Simulation summary

* monolayer of NbOCl<sub>2</sub> isostructural with NbOI<sub>2</sub>, at +2% strain along the metal-oxygen chain axis with the other axis held, in a form with no polar shift, on the polar form's lattice: HSE06 on r²SCAN+rVV10 geometries (remark: not checked against measurements) energy relative to the polar form 245.09 meV per 8-atom cell
* monolayer of NbOBr<sub>2</sub> isostructural with NbOI<sub>2</sub>, at +2% biaxial strain, in a form with no polar shift, on the polar form's lattice: GGA-PBEsol (remark: not checked against measurements) energy relative to the polar form 118.23 meV per 8-atom cell